First-principles data

The etch step (*O)SiF3 + H2O(g) → *OH + SiF3(OH)(g) (H2O breaking the last Si-O back bond; once the site has reacted with 2 HF) on hydroxylated α-cristobalite SiO2(101) with 4.9 single silanols per nm² (in-plane supercell area: 1.63 nm2) was studied in r2SCAN+rVV10 (remark: this method missed its lab check on barriers), where its energy barrier from the adsorbed state equals 1.34 eV, its TS energy relative to separated reactants equals 0.64 eV and its reverse barrier from the adsorbed products equals 0.97 eV.

The reaction Si-H* + SiH3Cl → Si-Cl* + SiH4 on Si(100)-(2×1) with two H per dimer, one on each dimer atom (1.18 nm² periodic slab model) was studied in HSE06-D3(BJ)//r2SCAN+rVV10 (remark: r2SCAN+rVV10 missed its lab check on barriers), where its reaction barrier from the adsorbed state equals 1.72 eV and its TS energy relative to separated reactants equals 1.33 eV.